First-principles data

At the r²SCAN level, PtTiZr (Imma) shows a plasma energy of 2.77 eV, a root-mean-square Fermi velocity of 2.79 ×10⁵ m/s, a resistivity–mean free path product (ρλ) of 18.8 ×10⁻¹⁶ Ω m², a ħω_p,min of 2.62 eV, an ω$_{p}$,max of 2.86 eV and an electrical resistivity times electron mean free path (ρ·λ) for transport along the best axis of 16.9 ×10⁻¹⁶ Ω m².